Simulation summary

underdense amorphous InGaZnO₄ of density 5.53 g/cm³, Ga atom (bonded to 4 O; 3.05 Å from the defect) at interstitial H (charge +1; as a hydroxyl; nearest metals Ga at 2.4 Å, Ga at 2.6 Å, Zn at 2.6 Å, Zn at 2.9 Å and Ga at 3.0 Å) by DFT-r2SCAN (remark: not checked against measurements; a learned potential made the glass; without the cell's charged background, about 0.2 eV higher per unit of positive charge; with the core hole its sign may differ) -> initial-state contribution to the Ga 1s binding energy shift from the average over Ga atoms in the defect-free film 0.56 eV, initial-state Ga 1s core-level binding energy shift relative to the same atom in the defect-free structure 0.09 eV